DFT results

At the PBE0-D3(BJ)//ωB97X-D3(BJ) level, gaseous Mn(allyl)2⁻ (quintet, anion of: bis(allyl)manganese) (remark: a ground state's spin is unsure) shows a relative electronic energy of the septet state (quintet = 0) of 0.15 eV.

At the ωB97M-V//ωB97X-D3(BJ) level, gaseous OsBr3 (name: osmium tribromide) shows a ΔE_relax (cation, neutral geometry → cation geometry) of -0.42 eV and a ΔE_relax (anion, neutral geometry → anion geometry) of -0.45 eV.

According to r2SCAN ΔSCF on HSE06 geometries, a Si atom (bonded to 3 O at 1.61 to 1.63 Å and 1 S at 2.12 Å; bonded to the added S; 3.2 Å into the amorphous SiO2 from the interface) at a Si dangling bond (backed by three O) with added SH (charge 0; 3.3 Å into the amorphous SiO2 from the interface) in a stack of SiO₂/Si(001) (remark: atoms' shifts narrowly missed their lab check; one small model of the interface; the frozen core made Si's shifts 12% too large in test molecules; includes this model's interface dipole) has a Si 2p core-level shift relative to the mean binding energy inside defect-free Si of 3.85 eV.

According to transition-state theory on r2SCAN+rVV10, the reaction [C4H10N]* + HfCp(NMe2)3 → NMe2* + [C4H10N]Hf(C5H5)(NMe2)2 (HfCp(NMe2)3 = (cyclopentadienyl)tris(dimethylamido)hafnium) at a full inhibitor layer of butylamine (bound by BuNH2 → C4H10N* + ½ H2; 6.1 per nm²) on bare copper(111) (A = 1.48 nm², P = 10 Pa) (remark: not checked against measurements; a surface atom is drawn up, over an unknown barrier; an inhibitor lifts off the surface, over an unknown barrier; from a constrained structure, not a true saddle; the final products' energy is unknown; with estimated vibrations) has a log10 of the net rate per site in s⁻¹ at 150 °C, ignoring competing reactions of -35.0, a log10 of the net rate per site in s⁻¹ at 250 °C, ignoring competing reactions of -28.8 and a log10 of the net rate per site in s⁻¹ at 350 °C, ignoring competing reactions of -24.6.

At the r²SCAN level, a Ga atom (bonded to 4 O at 1.82 to 1.91 Å) in amorphous Ga-Zn oxide (Ga:Zn = 5:1) (defect-free, quenched sample 2) (remark: such values missed their lab check; a learned potential made the glass) shows a ⁷¹Ga NMR quadrupolar coupling parameter C_Q of -18.3 MHz and an asymmetry parameter of the nuclear quadrupole interaction of 0.39.

According to rev-vdW-DF2//r2SCAN+rVV10, the reaction Ru(tmm)(CO)3 → C7H5O3Ru* + H* (by C-H scission; Ru(tmm)(CO)3 = tricarbonyl(trimethylenemethane)ruthenium) at a full inhibitor layer of ethanethiol (bound by EtSH → C2H5S* + ½ H2; 6.3 per nm²), less one molecule per cell, on bare ruthenium(0001) (cell footprint 1.57 nm²) (remark: not checked against measurements; an unconfirmed saddle; the inhibitors move aside, over an unknown barrier) has a transition-state energy relative to the separated reactants of 1.84 eV, an activation barrier relative to the adsorbed state of 2.22 eV and an E_TS(inhibited) − E_TS(uninhibited), each at its best site of 4.88 eV.

At the DD-r2SCAN level, O on N's site in Si2N2O (Cmc21) (in its lowest form at each charge) (remark: not checked against measurements) shows a (+1/−1) CTL above the VBM of 5.57 eV, a ∂(ε(+1/-1) − E_VBM)/∂P of 21 meV/GPa and a d[E_C − ε(+1/-1)]/dP of 42 meV/GPa.

At the ωB97M-V without VV10//ωB97X-D3(BJ) level, gaseous Mo(allyl)(CO) (name: (allyl)(carbonyl)molybdenum) (remark: a ground state's spin is unsure) shows a magnitude of the dipole moment of 4.74 D.

At the transition-state theory on RPBE//r2SCAN+rVV10 level, the reaction O-H* + SiMe3Cl → O-SiMe3* + HCl (first ligand exchange) on hydroxylated m-HfO₂(1̄11), OH_t = 2.3 nm⁻² and OH_br = 2.3 nm⁻² (t = terminal, br = bridging) (cell cross-section 1.31 nm² parallel to the surface) (remark: r2SCAN+rVV10 missed its lab check on barriers; a lower path may exist; the saddle may be that of another motion) shows a log10(k/s⁻¹) from an intermediate at 100 °C of 2.9.

According to HSE06 on r2SCAN geometries, an O atom (neighbours Ga at 1.83 Å (which has 3 O), Zn at 2.03 Å (5 O), In at 2.20 Å (6 O), In at 2.64 Å (6 O); 2.82 Å from the defect) at an O vacancy (charge +1; the missing O was bonded to 2 In, 1 Ga and 1 Zn; nearest metals Ga at 1.9 Å, In at 2.4 Å, In at 2.5 Å, Zn at 2.5 Å and In at 3.6 Å) in amorphous InGaZnO_x (In/Ga/Zn molar ratio 3/1/1) (remark: a learned potential made the glass; it may ionize in a larger cell; this form is never the stable one in HSE06) has a N_s↑ − N_s↓ in the atom's PAW sphere of 0.006 electrons and a p-orbital spin population in the atom's PAW sphere of 0.037 electrons.

According to B2GP-PLYP-D3(BJ)//ωB97X-D3(BJ), the gas-phase ion-pair formation e⁻ + GeH(OH)2 → GeH(OH)⁺ + OH⁻ + e⁻ (remark: not checked against measurements) has a thermodynamic threshold (T = 0 K) of 10.00 eV.

At the TASK on r2SCAN geometries level, Ga-doped ZnO (P63mc, 2.08% of Zn sites substituted, 8.8×10²⁰ cm⁻³) (periodically repeated neutral dopants, lattice constants fixed at the undoped r2SCAN values, no SOC) (remark: not checked against measurements) shows a doping-induced valence band edge shift (aligned at the host cores) of -0.025 eV, an unfolded spectral weight of the valence band maximum of 94 %, a Ga contribution to the valence band maximum of 0.1 %, a CBM energy of the doped crystal relative to the pristine CBM, after alignment at the host cores of -0.098 eV, a band-unfolding weight of the CBM state of 99 % and an atom-projected weight of Ga at the conduction band edge E_C of 2.0 %.

At the r2SCAN+rVV10 level, the reaction BH3(g) → BH2* + H* (dissociative adsorption) at the two atoms of one dimer (bare Si and bare Si) on clean Ge(001)-(2×1) surface with Si as the topmost atomic layer (cell cross-section 2.56 nm² parallel to the surface) (remark: the saddle covers only a later part of the step) shows a ZPE(TS) − ZPE(initial state of the path) of -0.04 eV and a ZPE contribution to the saddle-point energy relative to the separated reactants of 0.05 eV.

At the r²SCAN level, Sb on the In site in ZnInGaO₄ (indium gallium zinc oxide) (R3m) (remark: this charge state isn't settled) shows a nearest-neighbour Sb–O distance, charge state +1 of 2.11 angstrom and a Sb off-site displacement, q = +1 of 0.04 angstrom.

At the r2SCAN + spin-orbit coupling + Boltzmann transport with a constant mean free path level, InCa (Pm3̄m) (structure optimized with r2SCAN) (remark: the same calculation in r2SCAN missed its lab check; the lattice has imaginary phonons at 295 K in one or more functionals; the mean Hall coefficient's sign depends on the scattering that is assumed) shows a normal Hall coefficient at 295 K (low field, negative for n-type conduction) of 0.738 ×10⁻¹⁰ m³/C.

At the ωB97M-V//ωB97X-D3(BJ) level, the gas-phase dissociative ionization e⁻ + Ru(C2Me2)(CO)4 → Ru(C2Me2)(CO)3⁺ + CO + 2 e⁻ (C2Me2: 2-butyne) (remark: not checked against measurements; far from the other functionals) shows a thermodynamic threshold (T = 0 K) of 7.91 eV.

According to DD-PBE0 on HSE06 geometries, a Fe interstitial defect in wurtzite gallium nitride (charge +1, spin 3/2, about C3v symmetry, nucleus: Ga with 4 N at 1.92 to 2.01 Å and 1 Fe at 2.53 Å, 2.53 Å from the atom with the most spin, mean of 3 alike) has a spin-up minus spin-down electron count in the atom's Voronoi cell of 0.000 electrons.

According to r2SCAN+rVV10, an Al atom (in C4H10AlO; bonded to O and C, and to 2 Mo of the surface) of reacted AlMe2(OiPr) (split into C4H10AlO (on Mo) and CH3 (on Mo)) on clean (110) surface of molybdenum (adsorbed at an areal density of 0.89/nm²) (remark: other products may be lower) has a d_Al-O of 1.87 angstrom, a d_Al-C of 1.96 angstrom, a d_min(Al_ads–Mo_surf) of 2.62 angstrom, a length of the longest bond from aluminum to surface molybdenum of 2.84 angstrom and a vertical position with respect to the top non-H surface atom prior to adsorption of 2.2 angstrom.

At the ωB97M-V//ωB97X-D3(BJ) level, the gas-phase dissociative electron attachment e⁻ + W(vinyl)Cl5 → W(vinyl)Cl4 + Cl⁻ (remark: not checked against measurements; far from the other functionals) shows a thermodynamic threshold (T = 0 K) of -1.88 eV.

At the r2SCAN ΔSCF on r2SCAN+rVV10 geometries level, a surface O atom (bonded to 2 Al, and to Mo of the adsorbate; 0.1 Å below the adsorbate-free surface's top heavy atom) beside the adsorbed product of the step MoF6 → MoF5* + F* on clean (0001)-oriented α-Al₂O₃ surface (adsorbed at an areal density of 0.73/nm²) (remark: its lab check passed, but had no case like this; the product may have lower forms) shows an initial-state contribution to the O 1s core-level shift relative to the substrate peak of 2.26 eV.

At the r2SCAN with half a core hole level, an O atom (neighbours Zn at 2.01 Å (which has 4 O), Zn at 2.08 Å (5 O), Zn at 2.11 Å (4 O), In at 2.23 Å (6 O)) in amorphous InGaZnO_x (In/Ga/Zn molar ratio 1/3/6) (quenched structure 2, no defects, broadening of 1 eV, energy axis shifted so the ZnO peak matches experiment) (remark: not checked against measurements; a learned potential made the glass) shows an absolute height of the 1st of 2 peaks in the oxygen K-edge absorption spectrum of 1.17 Mb and a cross section at the 2nd of 2 maxima in the O K-edge NEXAFS of 0.94 Mb.

At the GGA-PBEsol level, W_5 cluster supported on a MoSe₂ monolayer (lowest-lying isomer found, unreacted with the support) (remark: the same calculation in r2SCAN+rVV10 missed its lab check; rests on an intact structure that is metastable against reacting with the surface) shows an E_b/n relative to isolated adatoms (positive = attractive) of 3.60 eV, a single-atom removal energy, referenced to an isolated adatom on the surface of 4.48 eV and an E_frag (3 + 2 atoms, fragments adsorbed) of 6.46 eV.

According to r2SCAN+rVV10, the reaction Si-H + HF → Si-F + H2 of one molecule with one Si-H bond in hydrogenated amorphous silicon carbonitride (SiCN:H) with 39% H (modelled as Si36N22C28H54) (at the bond with the lowest transition state found) (remark: barely checked against measurements; the glass is a bond-switching model; probably about 0.2 eV too low, to judge by coupled cluster on molecules) has a barrier to reaction from the molecule's energetically most favourable state beside the bond of 0.92 eV.

According to HSE06 on r2SCAN geometries, an O atom (bonded to 2 In and 2 Zn; 3.36 Å from the defect) at an O vacancy holding two H (charge +2; as one H on metal and a hydroxyl; the missing O was bonded to 2 In and 2 Zn; nearest metals Zn at 2.0 Å, In at 2.1 Å, In at 2.6 Å, Zn at 3.0 Å and Zn at 3.0 Å) in amorphous indium zinc oxide with an atomic In:Zn ratio of 1:2 (remark: such values missed their lab check; a learned potential made the glass) has a NQCC C_Q for ¹⁷O of 2.43 MHz.